Th3P4-type trizirconium tetranitride by PBEsol => calculated smallest direct gap 0.760 eV [lab value: band gap = 1.6 eV (cubic (c-Zr3N4))]